Computed values

When atomic N adsorbed on β-Si3N4(0001) with 6.0 OH and 6.0 NH per nm² (coverage 0.67 per nm²) is calculated with HSE06-D3//r2SCAN+rVV10 (remark: not checked against measurements; the surface is metastable, as it has a lower form; a bond of the surface opens), the adsorption energy (negative if bound) is -1.36 eV and the E_ad referenced to 0.5 N₂ is 3.55 eV.
We ran ωB97M-V//r2SCAN+rVV10 on Zr(NEtMe)4 adsorbed on 4H-SiC(0001), with one OH on each top Si atom (coverage 0.56 × 10¹⁴ cm⁻², molecular state) (remark: not checked against measurements; an idealized termination) and found that its adsorption energy (negative if bound) is -0.93 eV.
We ran rev-vdW-DF2 on HI adsorbed on Rh(111) with an I precoverage of 6.0 nm⁻² (cell cross-section 1.01 nm^2) (remark: this method missed its lab check on clean surfaces) and found that its adsorption energy E_ads (negative = bound) is -0.57 eV.
We ran RPBE-D3//r2SCAN+rVV10 on AlCl₃ adsorbed on the fluorinated α-Al₂O₃(0001) surface with a bridging F density of 15.3 nm⁻² (coverage 0.73 × 10¹⁴ cm⁻², molecular state) (remark: not checked against measurements; counts from the monomer, though the vapour can be largely dimers) and found that its adsorption energy (negative if bound) is -0.31 eV.